First-principles data

PBEsol run on SrYSe2F in P4/nmm, (100) surface, thickness t = 8.1 Å finished: valence band maximum below the vacuum level = 4.70 eV
r²SCAN run on AlNbO4 in P2_12_12, (010) surface, thickness t = 9.9 Å finished: valence band maximum below the vacuum level = 6.82 eV
PBEsol run on MgCd3ZnTe5 in R3m, (11-20) surface, thickness t = 4.5 Å finished: valence band maximum below the vacuum level = 5.50 eV
PBEsol run on In5NAs3Sb in R3m, (11-20) surface, thickness t = 6.3 Å finished: valence band maximum below the vacuum level = 4.90 eV
LDA run on Cd3Hg2STe4 in R3m, (11-20) surface, thickness t = 4.5 Å finished: valence band maximum below the vacuum level = 5.53 eV
r²SCAN run on KCO2H in Cmcm, (100) surface, thickness t = 11.7 Å finished: valence band maximum below the vacuum level = 7.12 eV
SCAN+rVV10 run on RaSrCdSb2 in Cmc21, (110) surface, 9.4 Å film finished: valence band maximum below the vacuum level = 3.13 eV
HSE06 run on Rb2CdSnCl6 in R-3, (10-10) surface, thickness t = 4.4 Å finished: valence band maximum below the vacuum level = 6.93 eV
HSE06 run on Sr2CN2F2 in P-3m1, (10-11) surface, thickness t = 9.6 Å finished: valence band maximum below the vacuum level = 5.36 eV
PBEsol run on CsSrBiBr6 in P312, (11-20) surface, thickness t = 3.8 Å finished: valence band maximum below the vacuum level = 6.31 eV
BLYP run on K2HgGeSe4 in I-42m, (100) surface, thickness t = 15.9 Å finished: valence band maximum below the vacuum level = 5.00 eV
HSEsol+SOC run on Ag5F3Br2 in C2/m, (100) surface, thickness t = 20.6 Å finished: valence band maximum below the vacuum level = 6.31 eV